First-principles data

Crystal; Symmetry; Case; expt.; Method; Remark; Result
SrCu7O12; No. 204; substitutional N impurity at the O site, 1 in every 24 substituted; -; DFT-r2SCAN; -; density of states within about 0.4 eV of the Fermi energy 0.435 states/eV per atom
ZrMoSi4C6; No. 25; -; -; OFR2; -; density of states within about 0.4 eV of the Fermi energy 0.193 states/eV per atom
BaRuIn3; Pm-3m; neutral In vacancy, 40-atom cell; -; HSE12s; -; density of states within about 0.4 eV of the Fermi energy 0.533 states/eV per atom
NbW4CrN6; No. 187; neutral vacant N site (next to 6 W), 48-atom supercell; -; DFT-HSE06; "not the ground state; doubtful: the cells may differ in a second way, such as a distortion that only some of them made, so their differences needn't come from the stated change"; "density of states within about 0.4 eV of the Fermi energy 0.283 states/eV per atom; electron spin polarization in an energy window around EF -1.76 %; total spin magnetic moment of the cell 12.78 Bohr magnetons; largest on-site spin moment 2.952 Bohr magnetons"
D022 VPt3; I4/mmm; -; VPt3 (phase not stated): ordered moment = 1 μB (for V, 1.7 K, atomically ordered); DFT-HSE06; -; "density of states within about 0.4 eV of the Fermi energy 0.595 states/eV per atom; electron spin polarization in an energy window around EF 41.79 %; largest on-site spin moment 1.905 Bohr magnetons"
TaNbMo2C3; R3m; neutral C vacancy (next to 3 Mo and 3 Nb), 28-atom cell; -; DFT-PBEsol; -; density of states within about 0.4 eV of the Fermi energy 0.426 states/eV per atom
MoAl2; No. 63; -; -; DFT (LDA); -; density of states within about 0.4 eV of the Fermi energy 0.305 states/eV per atom
Sc2Pd5Au5; No. 12; neutral vacant Pd site (next to 5 Au, 4 Pd and 3 Sc), 36-atom supercell; -; DFT-HSE06; -; density of states within about 0.4 eV of the Fermi energy 0.252 states/eV per atom
CaPt2O4; No. 131; neutral vacant Pt site, 28-atom supercell; -; DFT-HSE06; -; density of states within about 0.4 eV of the Fermi energy 0.349 states/eV per atom
La2Fe2CoPtB4; C222; -; -; DFT-HSE06; doubtful: the average over energy may be far from the value at the Fermi level itself, and can even change the other way; density of states within about 0.4 eV of the Fermi energy 0.252 states/eV per atom
SrRh2B2N; No. 139; neutral vacant N site, 30-atom supercell; -; DFT-HSE06; -; density of states within about 0.4 eV of the Fermi energy 0.159 states/eV per atom
Ir13AuRh2; No. 5; dopants on mutually distant sites; -; r2SCAN+SOC; -; density of states within about 0.4 eV of the Fermi energy 0.961 states/eV per atom
GeSi4C2; No. 8; neutral H interstitial defect, 42-atom supercell; -; DFT-PBEsol; -; density of states within about 0.4 eV of the Fermi energy 0.188 states/eV per atom
Zr7C2N5; No. 2; substitutional S impurity at the N site (site 1 of 3), 1 in every 10 substituted; -; DFT (LDA); -; density of states within about 0.4 eV of the Fermi energy 0.305 states/eV per atom
Pt5S2Se6Te2; P1; -; -; HLE17; -; density of states within about 0.4 eV of the Fermi energy 0.272 states/eV per atom
Ti5CrC2N4; No. 1; neutral vacant C site (next to 2 Cr and 4 Ti), 24-atom supercell; -; DFT-HSE06; -; "density of states within about 0.4 eV of the Fermi energy 0.276 states/eV per atom; electron spin polarization in an energy window around EF -7.60 %; total spin magnetic moment of the cell 4.699 Bohr magnetons; largest on-site spin moment 2.528 Bohr magnetons"
Ti4VAl2C3; No. 160; -; -; DFT-r2SCAN; -; density of states within about 0.4 eV of the Fermi energy 0.390 states/eV per atom
A15 Cr3Ge; -; -; -; DFT-HSE06; -; density of states within about 0.4 eV of the Fermi energy 0.528 states/eV per atom
La3Pt2; No. 148; -; -; DFT-r2SCAN; -; density of states within about 0.4 eV of the Fermi energy 0.910 states/eV per atom
Sc5Ga2Te; Fmmm; -; -; HISS; -; density of states within about 0.4 eV of the Fermi energy 0.767 states/eV per atom
MgHfZr6; No. 123; -; -; r2SCAN-L; -; density of states within about 0.4 eV of the Fermi energy 1.234 states/eV per atom
CaMg6Y2; No. 162; -; -; HISS; -; density of states within about 0.4 eV of the Fermi energy 0.643 states/eV per atom
Ba4Pd5Rh3Cd4; No. 8; -; -; DFT-PBEsol; -; "density of states within about 0.4 eV of the Fermi energy 0.600 states/eV per atom; frequency of the highest optical mode at Γ in the computed cell 215.0 cm^-1; energy of mixing ΔE_mix (reference states: BaPd2Cd and BaRh2Cd, both in space group Pmmn) 28.16 meV/atom"
ScCu2Al3; P6/mmm; -; -; DFT-PBEsol; -; density of states within about 0.4 eV of the Fermi energy 0.309 states/eV per atom